Simulation summary

compound  space group  theory  remark  result
MnZnCo2Se4  P-42m  r²SCAN  doubtful: the cells may be in different spin or electronic states, so their differences needn't come from the stated change  density ρ 5.013 g/cc; mean NN distance 2.492 Å; unit-cell parameter a 5.667 Å; cell parameter along the c axis 5.716 Å; average distance between Co and its 4 nearest neighbours 2.480 Å
Ti3S5Se  R3  r2SCAN+D3(BJ)  -  density ρ 3.612 g/cc; mean NN distance 2.425 Å; unit-cell parameter a 5.931 Å; cell parameter along the c axis 17.33 Å; mean bond length between the Ti site and its 6 nearest neighbours 2.437 Å